Computed values

DFT-PBEsol run on Ni₄CuAl₃ in P4/mmm, constrained to the Ni₄AuAl₃ lattice finished: computed band gap = 0.0 eV
DFT-HSE06 run on HgMg₄S₅ in I4̄, +4.5% uniaxial deformation along [110] finished: computed smallest direct gap = 3.317 eV, hole mass (harmonic mean over directions) = 0.694 m_e, energy relative to the unstrained cell = 6.665 meV/atom, uniaxial stress, positive in tension = 2.131 GPa
DFT-HSE06 run on SnGeSi₂O₈ in Pm, constrained to the TiGeSi₂O₈ lattice finished: computed band gap = 4.9 eV
vdW-DF2 run on W₂MoS₅Te in P3m1 finished: computed smallest direct gap = 0.914 eV
PBE0 run on In₂Ga₂Te₃Se₃ in Cm finished: computed band gap = 1.7 eV
DFT-r2SCAN run on Co₇Ni₅ in Pmm2, [001] axis strained by +3%, remaining dimensions unchanged finished: magnetic moment = 1.4 μB per atom
DFT-HSE06 run on CaOF in C2/m, +3.6% (001) biaxial strain, out-of-plane dimension fixed (remark: doubtful) finished: hole mass (harmonic mean over directions) = 6.088 m_e
r2SCAN+D3(BJ)-ATM run on YbPd₂Pt in P4/mmm, +0.8% isotropic strain within the (001) plane finished: mean Fermi velocity = 0.713 10⁵ m/s, energy relative to the unstrained cell = 1.145 meV/atom, mean in-plane stress, positive in tension = 1.441 GPa
SOGGA run on Cu2CdGeS2Te2 in Fmm2 finished: formation energy = -0.2 eV per atom
PBEsol+DMFT run on YNiGe₂ in Cmcm, +1% isotropic strain within the (010) plane finished: largest lasting moment of a d shell in the paramagnet = 0.045 μB, largest instantaneous moment of a d shell = 0.976 μB, mass enhancement of the quasiparticles = 1.086
AM05 run on BaCuSO in Pmmm finished: density of states within about 0.2 eV of the Fermi level = 0.436 states/eV per atom, mean Fermi velocity = 4.210 10⁵ m/s, shear modulus (Hill average) = 24.11 GPa, Young's modulus (Hill average) = 64.82 GPa, Poisson's ratio (Hill average) = 0.345, longitudinal speed of sound in a polycrystal = 4.427 km/s
DFT-PBEsol run on MgSn₂HgSe₄ in Imma, Imma chemical order, 46% hetero-pairs finished: volume = 24 Å³ per atom
MACE-MPA-0 (machine-learned potential) run on HfMoSi₂C₄ in P3m1, constrained to the TiMoSi₂C₄ lattice finished: elastic constant C11 = 321.2 GPa, elastic constant C12 = 143.2 GPa, elastic constant C13 = 204.1 GPa, elastic constant C33 = 125.5 GPa, elastic constant C44 = 19.09 GPa
r2SCAN+rVV10 run on SnO in Pnma finished: bulk modulus = 21 GPa; vs observed: SnO (P4/nmm): bulk modulus 35 GPa
DFT-PBEsol run on Sn₂Zn₂SeTe₃ in R3̄m finished: computed band gap = 0.0 eV
DFT-PBEsol run on MnAu9Cu2 in P4/mmm, at 15 GPa finished: magnetic moment = 0.4 μB per atom
r2SCAN+D3(BJ) run on CaS2 in Pa-3 finished: longitudinal speed of sound in a polycrystal = 5.592 km/s, transverse speed of sound in a polycrystal = 2.721 km/s, elastic Debye temperature = 315.6 K
DFT-PBEsol run on YAlCl6 in C2 (remark: doubtful: it includes the strain energy of another functional's geometry) finished: formation energy = -2.1 eV per atom
DFT (LDA) run on PbO in Fm-3m finished: shear modulus (Hill average) = 37.77 GPa, Young's modulus (Hill average) = 101.5 GPa, elastic constant C11 = 196.0 GPa, elastic constant C12 = 63.96 GPa, elastic constant C44 = 25.52 GPa, Poisson's ratio (Hill average) = 0.343
SevenNet-l3i5 (machine-learned potential) run on Pd₅AuCd₂ in I4/mmm finished: bulk modulus = 135 GPa
MS1 run on HfV₃Mg₂C₂ in P3m1 (remark: doubtful: it includes the strain energy of another functional's geometry) finished: formation energy = -0.2 eV per atom
vdW-DF2 run on In₄PAsSb₂ in Ama2 (remark: doubtful: it includes the strain energy of another functional's geometry) finished: formation energy = -0.1 eV per atom
rev-vdW-DF2 run on GeC in Imm2 finished: density = 4.412 g/cm³, mean distance to the nearest neighbour = 1.789 Å, lattice constant a = 3.020 Å, lattice constant b = 14.20 Å, lattice constant c = 5.946 Å, mean distance from the Ge site to its first shell of neighbours = 1.867 Å
HSE06+D3 run on C₁₈H₄Cl₄N₄S₄ in P1̄, at p = 2 GPa (remark: doubtful) finished: electron effective mass = 0.95 electron masses